First-principles data

According to MACE-MPA-0 (machine-learned potential), Si-II has a total energy with respect to the diamond structure of 283.5 meV/atom.